## ScFe2Si2 [Pbcm]
r2SCAN results
minimum matching area on Si(111) within 2% lattice mismatch: 193 Å²
epitaxial strain on Si(111) (best simple match): 5.7 %

## OsAl2 [I4/mmm]
r2SCAN results
minimum matching area on Si(111) within 2% lattice mismatch: 205 Å²
epitaxial strain on Si(111) (best simple match): 19.8 %